Calculated properties

Compound & Symmetry & Method & Result \\
\hline
tetragonal cesium azide & I4/mcm & DFT (r2SCAN) & electronic permittivity 2.54; lowest optical vibration at Γ 46 cm⁻¹; highest vibration at Γ, with the longitudinal shift 2142 cm⁻¹; mean frequency of the polar vibrations 101 cm⁻¹; ions' part of the static permittivity 3.1 \\
KNbB2O6 & Pna21 & DFT (r2SCAN) & electronic permittivity 3.23 \\
AgCuSb2S4 & Pmn21 & DFT (r2SCAN) & electronic permittivity 11.10 \\
rhombohedral LiGeBr3 & R-3 & DFT (r2SCAN) & electronic permittivity 4.63 \\
cubic ScSr2SbO6 & Fm-3m & DFT (r2SCAN) & electronic permittivity 3.86 \\
trigonal Pb2SBr2 & P-3m1 & DFT (r2SCAN) & electronic permittivity 6.41 \\
TlAl2AsSe6 & P1 & DFT (r2SCAN) & electronic permittivity 7.22 \\
triclinic ZrLi2S3 & P-1 & DFT (r2SCAN) & electronic permittivity 7.14; lowest optical vibration at Γ 51 cm⁻¹; highest vibration at Γ, with the longitudinal shift 431 cm⁻¹; mean frequency of the polar vibrations 65 cm⁻¹ \\
AgTaO3 & R-3c & DFT (r2SCAN) & electronic permittivity 5.92; lowest optical vibration 48 cm⁻¹; highest vibration at Γ, with the longitudinal shift 927 cm⁻¹; frequency of Ag in step with its own copies 91 cm⁻¹ \\
trigonal LuBiP2O8 & P3221 & DFT (r2SCAN) & electronic permittivity 3.20; lowest optical vibration at Γ 38 cm⁻¹; highest vibration at Γ, with the longitudinal shift 1159 cm⁻¹ \\
rhombohedral thallium bismuth selenide & R-3m & DFT (r2SCAN) & electronic permittivity 16.63 \\
rhombohedral ZnLiSi2P & R3m & DFT (r2SCAN) & electronic permittivity 12.23; lowest optical vibration at Γ 103 cm⁻¹; highest vibration at Γ, with the longitudinal shift 548 cm⁻¹; polar coupling factor 1/ε∞ − 1/ε0 0.0142 \\